Computed values

compound  space group  method  bulk modulus K [GPa]
Sc4InN3  P63/mmc  r2SCAN meta-GGA  143
La8Sb3As3  C2  r2SCAN+rVV10  60
rooseveltite (BiAsO4)  -  r2SCAN meta-GGA  87
MgTiCuZn  F-43m  r2SCAN meta-GGA  103
La4AuSe2S  P2/m  r2SCAN+rVV10  72
La5Bi2O12  C2/m  r2SCAN meta-GGA  121
Y4Pd3Sn  Pmm2  r2SCAN meta-GGA  82
NiFe2(PO4)2  P21/c  r2SCAN+U  101
Ca4AgIn12  Im-3m  r2SCAN meta-GGA  45
Heusler Ru2TiSn  Fm-3m  r2SCAN meta-GGA  225
Ag2As3  C2/m  r2SCAN meta-GGA  61
C26H30Co2N16O6  P-1  r2SCAN+rVV10  18
Sc6O  P-31m  r2SCAN meta-GGA  73
Ca3Zn2Bi4  C2/m  r2SCAN+rVV10  40
Mg2Ta2VO8  C2/c  r2SCAN+U  155
SrIrAl9  P63/mmc  r2SCAN meta-GGA  81